DFT results

HSE06-D3(BJ)//r2SCAN+rVV10 run on AlN(10-10) with full NH2 coverage of the surface Al sites and full H coverage of the surface N sites (one per site), reaction N-H* + SiH3(NiPr2) → N-SiH3* + HNiPr2 (first ligand exchange), surface cell area 0.93 nm² (remark: r2SCAN+rVV10 missed its lab check on barriers; a higher saddle may lie on the way) finished: activation barrier (largest rise from a minimum to a saddle) = 0.78 eV, transition-state energy (relative to the separated reactants) = 0.19 eV, reverse barrier (largest rise from a minimum to a saddle) = 0.86 eV
DD-PBE0 on HSE06 geometries run on ferroelectric orthorhombic HfO2, Ti-for-Hf substitution next to the O vacancy, charge -1, spin 1/2, on the O site with 4 Hf at a mean 2.18 Å, about C1 symmetry, nucleus: Ti with 6 O at 1.99 to 2.56 Å, part of the defect and with the most spin (remark: the electron may be partly the host's own) finished: net spin on the atom (in its Voronoi cell) = 0.909 electrons
r2SCAN+rVV10 run on a-GeO2, one NH3 molecule (remark: not checked against measurements; a learned potential made the glass) finished: solution energy at the lowest site (from the free gas, negative if bound, median over 5 cells) = -1.36 eV, solution energy at the lowest site with zero-point energy (from the free gas, negative if bound, median over 5 cells) = -1.20 eV
vdW-DF2 run on H2O2 adsorbed on bare Pd(111), coverage 0.95 per nm², intact (remark: at best metastable, as a reacted form is lower in r2SCAN+rVV10) finished: shortest bond from adsorbate O to surface Pd = 2.44 Å
transition-state theory on r2SCAN+rVV10 run on bare InP(110), etch step SF6(g) → 2 F (each on 1 In) + SF4 (near the surface, with no covalent bond to it) (SF6 breaking its S-F bond), 1.47 nm² cell (remark: not checked against measurements; a spin crossing wasn't calculated) finished: log10 of the rate of crossing the barrier in s⁻¹ (from the gas at 1 Torr, per free site, 25 °C) = -6.7, log10 of the rate of crossing the barrier in s⁻¹ (from the gas at 1 Torr, per free site, 250 °C) = -2.0, log10 of the rate of crossing the barrier in s⁻¹ (from the gas at 1 Torr, per free site, 600 °C) = 0.7, log10 of the rate constant of crossing the barrier in s⁻¹ (from the adsorbed state, 25 °C) = -0.9, log10 of the rate constant of crossing the barrier in s⁻¹ (from the adsorbed state, 250 °C) = 5.5, log10 of the rate constant of crossing the barrier in s⁻¹ (from the adsorbed state, 600 °C) = 9.0
r2SCAN+rVV10 run on manganese at the coincidence interface joining Mo(110) to a graphene bilayer, most compressed Mo site, substitutional, solute density 1 per 1.12 nm², matching ratio 16:22 surface cells, θ = 6.2°, graphene strain of -0.1% and -2.6% (remark: not checked against measurements; an idealized interface, with no sites tried inside the graphene) finished: segregation energy from a substitutional site in bulk Mo (negative if bound) = -0.56 eV
r²SCAN run on cubic BN (F-43m) doped with O on 1.56% of the N sites (1.3×10²¹ cm⁻³), without spin-orbit coupling, periodic arrangement of neutral dopant atoms, undoped bulk r2SCAN cell dimensions (remark: the same calculation in HSE06 missed its lab check) finished: calculated change in the band gap on doping (between the host-like band edges) = -0.044 eV
r2SCAN+rVV10 run on Nb single atom + V_S(top) + V_S(bottom), nearest pair, in free-standing 1T-TiS2 monolayer, at the top of the penetration barrier finished: deformation energy of the sheet = 2.06 eV
PBEsol on rescaled r2SCAN geometries run on Al2 Cu1 in I4/mcm, free-standing (100) nanofilm (thickness 1.1 nm), 11-layer slab, Al-terminated on both sides, outermost Al–Al interlayer spacing 1.09 Å before relaxation, ordered F adlayer on the top surface at 3.5 atoms/nm², transport along [001] at 300 K (remark: not checked against measurements; partly reconstructed from the ideal cut) finished: ballistic conductance per width = 12.5 G₀/nm, ballistic conductance per cross-sectional area = 0.879 ×10¹⁵ S/m², ratio to the bulk's ballistic conductance per area = 0.769, ratio to the bulk's conductivity (at the same constant relaxation time) = 0.613, ratio to the clean film's ballistic conductance (along the same crystal direction) = 0.868
PBEsol on HSE06 geometries run on tetragonal SrTiO3 in I4/mcm, Ru-for-Ti substitution, charge +2, spin 1, about C1 symmetry, nucleus: O with 1 Ru at 1.88 Å, 1 Ti at 2.12 Å and 2 Sr at 2.70 to 2.73 Å, 1.88 Å from the atom with the most spin (remark: some of the distortion may be the host's own) finished: isotropic ¹⁷O hyperfine coupling a = -1.14 MHz, axial ¹⁷O hyperfine coupling b (A∥ = a + 2b) = -8.42 MHz, quadrupole coupling eQVzz/h of ¹⁷O = -2.64 MHz, net spin on the atom (in its Voronoi cell) = 0.101 electrons
r2SCAN+rVV10 run on structurally distorted (100)-oriented cubic TaN with a bare surface, F atom (bonded to Ta of the surface) of reacted CF3 (split into CF2 (on Ta) and F (on Ta)), 0.65 nm⁻² coverage (remark: the thin slab distorts; the surface is metastable, as it has a lower form; other products may be lower) finished: bond length F-Ta (to the surface) = 1.91 Å, height above the adsorbate-free surface's top heavy atom = 1.4 Å
HSE run on Te1 Zn1 in F-43m, Co-for-Zn substitution, most stable geometry for each charge state (remark: not checked against measurements) finished: isotropic principal value of the elastic dipole (positive if it expands the crystal) (charge 0) = -0.4 eV
transition-state theory with Eckart tunneling on r2SCAN-D4//ωB97X-D3(BJ) run on gas-phase reaction WBr5 + CH3CH2OH → W(CH3CH2O)Br4 + HBr (remark: the same calculation in ωB97M-V missed its lab check on rates; strong spin-orbit coupling is left out) finished: log10 of the rate constant in cm³ molecule⁻¹ s⁻¹ (100 °C, high-pressure limit) = -12.9, log10 of the rate constant in cm³ molecule⁻¹ s⁻¹ (200 °C, high-pressure limit) = -13.4, log10 of the rate constant in cm³ molecule⁻¹ s⁻¹ (300 °C, high-pressure limit) = -13.7, log10 of the rate constant in cm³ molecule⁻¹ s⁻¹ (400 °C, high-pressure limit) = -13.9
all-electron r2SCAN ΔSCF on r2SCAN+rVV10 geometries run on gaseous diethyl ether (Et2O), C atom (bonded to 2 H, O and C; one of 2 alike), single molecule in vacuum finished: core-level C 1s binding-energy shift (relative to C bonded to 4 H in gaseous CH4) = 1.13 eV
r²SCAN run on amorphous In-Ga-Zn oxide (In:Ga:Zn = 10:1:1), In atom (bonded to 5 O; 2.78 Å from the defect) at an O vacancy holding two H (charge +2; as one H on metal and a hydroxyl; the missing O was bonded to 3 In and 1 Ga; nearest metals Ga at 1.8 Å, In at 2.2 Å, In at 2.5 Å, In at 2.8 Å and In at 3.6 Å) (remark: such values missed their lab check, which had only other elements; a learned potential made the glass; includes a lasting rearrangement of the glass; the sign means little, as η is near 1) finished: quadrupole coupling C_Q of ¹¹⁵In = 133 MHz, field-gradient asymmetry η = 0.95
ωB97M-V//ωB97X-D3(BJ) run on gaseous W(CO)4(PMe3), name: tetracarbonyl(trimethylphosphine)tungsten (remark: not checked against measurements; far from the other functionals) finished: adiabatic ionization energy = 6.97 eV